DFT results

compound & space group & system & theory & remark & result \\
\hline
CoPtAl₂(010) surface & Pmc2₁, no. 26 & 10.3 Å thick film & LDA & - & electronic DOS in a window of about ±0.2 eV centered on the Fermi energy 0.745 states/eV per atom \\
NaBi & - & thin film exposing the (110) face, ~14 Å thick ({100} of the parent cubic lattice), outermost Na replaced by K & PBEsol & doubtful & electronic DOS in a window of about ±0.2 eV centered on the Fermi energy 0.474 states/eV per atom \\
WCoSi & Pnma & (100) surface, 12.0 Å film & PBEsol & - & electronic DOS in a window of about ±0.2 eV centered on the Fermi energy 0.852 states/eV per atom \\
rocksalt ZrN(001) surface & - & 18.2 Å thick film & PBE & - & electronic DOS in a window of about ±0.2 eV centered on the Fermi energy 0.317 states/eV per atom \\
half-Heusler NiZnSb(110) surface & - & 10.3 Å thick film & PBEsol & doubtful & electronic DOS in a window of about ±0.2 eV centered on the Fermi energy 0.408 states/eV per atom \\
FePtNi2 & Pmmm & - & LDA & doubtful & electronic DOS in a window of about ±0.2 eV centered on the Fermi energy 1.195 states/eV per atom \\
TiCu₂ & Cmcm, no. 63 & - & LDA & - & electronic DOS in a window of about ±0.2 eV centered on the Fermi energy 0.516 states/eV per atom \\
WGeSi(110) surface & I4mm, no. 107 & 4.6 Å thick film & PBEsol & - & electronic DOS in a window of about ±0.2 eV centered on the Fermi energy 0.890 states/eV per atom \\
FeNiAs₄(11-20) surface & R-3m, no. 166 & 8.2 Å thick film & RPBE & doubtful & electronic DOS in a window of about ±0.2 eV centered on the Fermi energy 0.607 states/eV per atom \\
Ni₂Ge(10-10) surface & P6₃/mmc, no. 194 & 10.3 Å thick film & LDA & - & electronic DOS in a window of about ±0.2 eV centered on the Fermi energy 0.639 states/eV per atom \\
rock-salt HfC & Fm-3m & - & PBE & - & electronic DOS in a window of about ±0.2 eV centered on the Fermi energy 0.141 states/eV per atom \\
BaAl₄(100) surface & I4/mmm, no. 139 & 9.0 Å thick film & r2SCAN & - & electronic DOS in a window of about ±0.2 eV centered on the Fermi energy 0.433 states/eV per atom \\
TaGeSi(0001) surface & P3₂12, no. 153 & 4.4 Å thick film & PBEsol & - & electronic DOS in a window of about ±0.2 eV centered on the Fermi energy 0.575 states/eV per atom \\
FeCo₄(100) surface & C2/m, no. 12 & 3.6 Å thick film & PBE & - & electronic DOS in a window of about ±0.2 eV centered on the Fermi energy 1.107 states/eV per atom; spin polarization near EF -70.64 %; highest spin moment of any atom 2.736 μB \\
TiSiGe(100) surface & Fdd2, no. 43 & 3.7 Å thick film & PBEsol & - & electronic DOS in a window of about ±0.2 eV centered on the Fermi energy 0.652 states/eV per atom \\
SnGe₄C(11-20) surface & P3m1, no. 156 & 3.9 Å thick film & PBE & - & electronic DOS in a window of about ±0.2 eV centered on the Fermi energy 0.701 states/eV per atom \\
ThCr2Si2-type BaRu₂As₂(101) surface & - & 7.8 Å thick film & LDA & - & electronic DOS in a window of about ±0.2 eV centered on the Fermi energy 0.963 states/eV per atom \\
orthorhombic Ag₃Sn(100) surface & - & 4.8 Å thick film & vdW-DF-C09 & - & electronic DOS in a window of about ±0.2 eV centered on the Fermi energy 0.474 states/eV per atom \\
IrCuGe₂ & Pnnm, no. 58 & - & PW91 & - & electronic DOS in a window of about ±0.2 eV centered on the Fermi energy 0.357 states/eV per atom \\
VWN2 & Imm2 & (100) surface, 7.1 Å film & r2SCAN & - & electronic DOS in a window of about ±0.2 eV centered on the Fermi energy 0.505 states/eV per atom \\
TiWSi₄(110) surface & F222, no. 22 & 4.0 Å thick film & vdW-DF2 & - & electronic DOS in a window of about ±0.2 eV centered on the Fermi energy 0.598 states/eV per atom \\
VS₂ & P4₂/mnm, no. 136 & - & PBE & - & electronic DOS in a window of about ±0.2 eV centered on the Fermi energy 0.781 states/eV per atom \\
Ta₂MoSi₆(001) surface & C222, no. 21 & 13.1 Å thick film & PBEsol & - & electronic DOS in a window of about ±0.2 eV centered on the Fermi energy 0.601 states/eV per atom \\
CoCuAl₂(100) surface & Pmn2₁, no. 31 & 8.2 Å thick film & PBE & - & electronic DOS in a window of about ±0.2 eV centered on the Fermi energy 0.375 states/eV per atom \\
Nb & - & (110) film, about 9 Å thick, with Ag for the outermost Nb & PBE & - & electronic DOS in a window of about ±0.2 eV centered on the Fermi energy 1.037 states/eV per atom \\
tetragonal WSi2 & I4/mmm & (001) surface, 3.9 Å film & r²SCAN+SOC & - & electronic DOS in a window of about ±0.2 eV centered on the Fermi energy 0.904 states/eV per atom \\
L12 Co₃Pt & - & - & PBEsol & - & electronic DOS in a window of about ±0.2 eV centered on the Fermi energy 1.214 states/eV per atom; average electron speed at the Fermi level 3.293 10⁵ m/s; spin polarization near EF -63.70 %; highest spin moment of any atom 1.728 μB \\
MoB₄(110) surface & Immm, no. 71 & 7.6 Å thick film & r2SCAN & - & electronic DOS in a window of about ±0.2 eV centered on the Fermi energy 0.253 states/eV per atom \\
Ta & - & thin film exposing the (111) face, about 10 Å thick, with iron in place of the outermost tantalum & PBE & - & electronic DOS in a window of about ±0.2 eV centered on the Fermi energy 1.434 states/eV per atom; spin polarization near EF 9.63 % \\
D019 Mg₃Cd(0001) surface & - & 10.2 Å thick film & WC & - & electronic DOS in a window of about ±0.2 eV centered on the Fermi energy 0.466 states/eV per atom \\
MoRu(11-20) surface & P-6m2, no. 187 & 6.8 Å thick film & PBEsol & - & electronic DOS in a window of about ±0.2 eV centered on the Fermi energy 1.205 states/eV per atom \\
PtAuSn₈(010) surface & C222, no. 21 & 17.6 Å thick film & PBE & doubtful & electronic DOS in a window of about ±0.2 eV centered on the Fermi energy 0.474 states/eV per atom \\